Simulation summary

With ωB97M(2)//PBE0-D3(BJ), we obtain for the gas-phase reaction Mg(NEt2)2 → MgH(NEt2) + EtN=CHMe (remark: not checked against measurements) an enthalpy of activation at 298 K (one step) of 128.7 kJ/mol.

With r²SCAN+rVV10, we obtain for a self-supporting (110)-cut sheet of orthorhombic HfO2 (polar space group Pmn2_1, No. 31) made up of 5 layers of cations (+1.5% biaxially strained bare slab, indexed to a 3.4 × 5.1 × 3.8 Å cell) (remark: not checked against measurements) a layer-averaged bond length for cation layer 1 (layer 1 outermost, both faces averaged) of 2.094 Å, a layer-averaged bond length for cation layer 2 (layer 1 outermost, both faces averaged) of 2.136 Å and a layer-averaged bond length for cation layer 3 (layer 1 outermost, both faces averaged) of 2.138 Å.

With r²SCAN, we obtain for a Ga atom (neighbours O at 1.83, 1.83 and 1.94 Å; nearest metal Ga at 2.75 Å; 1.85 Å from the defect) with the most spin in its sphere at an O vacancy (charge +1; the missing O was bonded to 2 Ga and 1 Zn; nearest metals Ga at 1.8 Å, Ga at 1.8 Å, Zn at 2.7 Å, Ga at 3.5 Å and Zn at 3.5 Å) in a-InGaZnO (In:Ga:Zn = 2:3:1) (remark: not checked against measurements; a learned potential made the glass; this method's Ga and In couplings were 30 to 70% too small in two measured radicals; the isotropic part lacks core polarization; this form is never the stable one in HSE06) an a_iso for ⁶⁹Ga of 820 MHz, a smallest-magnitude principal value of the ⁶⁹Ga hyperfine tensor of 755 MHz, a ⁶⁹Ga hyperfine tensor eigenvalue of second-largest magnitude of 763 MHz and a largest-magnitude ⁶⁹Ga A-tensor principal component of 942 MHz.

Calculations on W on Zr's site in HfZrO4 [P-1] (an ordered alloy) with DD-RSH-CAM (remark: spin-orbit coupling matters here, and is left out; less sure for a partly filled d or f shell; a charge may not be stable) yield a (-/0) CTL above the VBM of 6.00 eV and a (-/0) CTL below the CBM of 0.52 eV.

With r²SCAN, we obtain for an isolated 1.95 nm thick (100) slab of IrAl [Pm-3m, #221] (13-atomic-layer slab with two Al-terminated surfaces) (remark: the relaxation wasn't fully converged; magnetic here, unlike the bulk, perhaps spuriously) a maximum atomic magnetic moment of 0.20 Bohr magnetons, a minimum atomic magnetic moment m_min (negative when opposite to the largest moment) of 0.00 Bohr magnetons and a signed sum of atomic magnetic moments in the 13-atom cell of 0.86 Bohr magnetons.

Calculations on HfI4 adsorbed on a-Si3N4 with 4.3 NH2/nm² and 4.3 NH/nm² (supercell area 1.16 nm², p_gas = 10 Pa) with transition-state theory on r²SCAN+rVV10 (remark: not checked against measurements; includes a surface proton's move; one patch of a glass that a learned potential made; the slab has a lower form) yield a log₁₀ of the equilibrium fractional surface coverage of the undissociated molecule at 250 °C, reactions excluded of 0.0.

Calculations on F at the Σ3 (112)[1-10] symmetric tilt grain boundary in fcc Cu (substituting for Cu 2.5 Å from the boundary plane, one solute atom per 0.63 nm²) with r²SCAN (remark: this method missed its lab check) yield an E_seg relative to a substitutional site in bulk Cu (negative if bound) of -0.37 eV.

With PBE0-D3(BJ), we obtain for the gas-phase reaction Ta(NMe2)5 + H2O → Ta(NMe2)4(OH) + HNMe2 a magnitude of the imaginary vibrational frequency at the first-order saddle point of 320 1/cm, a d(O-H) of the breaking bond in the transition state of 1.079 Å, a d(Ta-N) of the breaking bond in the transition state of 2.223 Å, a transition-state N-H bond length (bond being formed) of 1.501 Å and a transition-state Ta-O bond length (bond being formed) of 2.332 Å.

Calculations on AgCdSb [F-43m, #216] (r2SCAN lattice parameters and atomic positions) with PBEsol (remark: without dispersion, so weakly bound layers or chains may lie too far apart) yield a vF (Fermi-surface average) of 9.35 ×10⁵ m/s.

Calculations on the association equilibrium [TiO(OH)4]²⁻ + H4SiO4 ⇄ [Ti(H3SiO4)(OH)5]²⁻ in aqueous medium (ligand, in any protonation state: silicate) with ωB97M-V/C-PCM//B3LYP-D4 with no outer waters (remark: not checked against measurements, and ωB97M-V/SMD's mean absolute error on binding constants is 8.1 log units) yield a log K at 25 °C of 7.5.

With transition-state theory on RPBE//r²SCAN+rVV10, we obtain for the etch step (*O)3Si(CH3) + H2O(g) → (*O)2Si(CH3)(OH) + *OH (H2O breaking the Si-O back bond) on non-crystalline SiO2 carrying 4.1 Si-CH3 moieties per nm² (at the silicon atom originally bound to oxygen at 1.62, 1.64 and 1.67 Å and to carbon at 1.85 Å, with the 1.62 Å bond being cleaved, 1.45 nm² slab model) (remark: r2SCAN+rVV10 missed its lab check on barriers; may include the release of crowding strain; one patch of a glass that a learned potential made; one site of one small amorphous model) a base-10 logarithm of the reaction rate in s⁻¹ per unoccupied site, starting from the gaseous reactant at 1 Torr and 25 °C of -23.5, a base-10 logarithm of the reaction rate in s⁻¹ per unoccupied site, starting from the gaseous reactant at 1 Torr and 250 °C of -12.5 and a base-10 logarithm of the reaction rate in s⁻¹ per unoccupied site, starting from the gaseous reactant at 1 Torr and 600 °C of -6.6.

With ωB97M-V//ωB97X-D3(BJ), we obtain for electron-impact ion-pair formation from gas-phase GaF(OH)2 giving Ga(OH)2⁺ and F⁻ (remark: not checked against measurements) a thermochemical reaction threshold ΔE(0 K) of 9.74 eV.

With HISS, we obtain for the molecular O2 interstitial defect in amorphous GaZnO (Ga/Zn = 2/1) (adjacent to a void, where the charge 0 state is a triplet O2 molecule with no metal bound to either O) (remark: a learned potential made the glass; not checked against measurements, and a related check on crystals missed; one site in one model) a (2-/0) CTL below the CBM of 1.01 eV, a (-/0) CTL below the CBM of 1.23 eV and a (2-/-) CTL below the CBM of 0.78 eV.

Calculations on the band of the antisymmetric Si-H stretch of SiH3 bonded to Ge (2 modes per cell) at the reacting site after the step Si2H6(g) → SiH3* + SiH3* (at two bonded surface atoms (bare Ge and bare Ge)) on (110)-oriented silicon with hydrogen surface termination outside the reaction site (1.3 nm² supercell) with rev-vdW-DF2 (remark: not checked against measurements; the product may have lower forms) yield an IR intensity per cell from the dynamic dipole normal to the surface of 0.4 km/mol.

With transition-state theory on ωB97M(2)//PBE0-D3(BJ), we obtain for the gas-phase reaction As(OMe)3 + H2O → As(OH)(OMe)2 + MeOH (remark: not checked against measurements; the barrier from the reactants' complex may be much higher) a decadic logarithm of the rate per molecule (s⁻¹) at T = 200 °C with 100 Pa of the co-reactant of -9.6, a decadic logarithm of the rate per molecule (s⁻¹) at T = 300 °C with 100 Pa of the co-reactant of -7.5 and a decadic logarithm of the rate per molecule (s⁻¹) at T = 400 °C with 100 Pa of the co-reactant of -6.1.

With r²SCAN, we obtain for an O atom (neighbours Ga at 1.90 Å (which has 3 O), Ga at 1.94 Å (4 O), Zn at 2.12 Å (3 O), In at 2.27 Å (6 O); 2.58 Å from the defect) at an O vacancy holding two H (charge 0; as two H on metals; the missing O was bonded to 2 Ga and 1 Zn; nearest metals Ga at 1.7 Å, Ga at 1.9 Å, Zn at 2.0 Å, Zn at 3.8 Å and In at 3.9 Å) in non-crystalline InGaZnO4 (remark: not checked against measurements; a learned potential made the glass; with the core hole its sign may differ) an initial-state chemical shift of the O 1s binding energy from its mean in the defect-free film of 0.64 eV and an initial-state contribution to the O 1s binding energy shift, referenced to the same atom with no defect present of 0.31 eV.